PET-OMat-S (machine-learned potential) run on MgCo4Ga3 (space group R-3m, no. 166) (remark: without LO-TO splitting) finished: highest phonon wavenumber at q = 0 (without LO–TO splitting) = 347 cm-1